At the r²SCAN with semicore states level, an O atom (bonded to 1 Ga and 2 Zn at 1.81 to 1.95 Å) in amorphous InGaZnO4 of low density (5.53 g/cm³) (defect-free, quenched sample 3) (remark: such values missed their lab check; a learned potential made the glass) shows a quadrupole coupling C_Q of ¹⁷O of 5.06 MHz.